Simulation summary

compound; system; functional; d(O–H) of the most positively charged hydrogen [Å]; zero-point energy [kJ mol⁻¹]; number of atoms coordinated to Cr
[Cr(C2H3N3)2(H2O)4]3+ in water; "octahedral, quartet, ligand bound by 2 ring N, protonated at ring N ×2; ligand, in any protonation state: 1,2,4-triazole"; B3LYP-D4/C-PCM with no outer waters; 0.974; 594.8; 6